Calculations on BaPbS₂ [Pm] with DFT (PBEsol) (remark: doubtful) yield a low-frequency dielectric constant of 34.
With r2SCAN meta-GGA, we obtain for PtCdF₆ [R3̄] a low-frequency dielectric constant of 5.
Calculations on Na2HgSiS4 [I-42m] with DFT (PBEsol) yield a low-frequency dielectric constant of 9.
With r²SCAN+D3(BJ), we obtain for NaLiH₄O₂BrI [Pm] (at p = 8 GPa) a low-frequency dielectric constant of 6.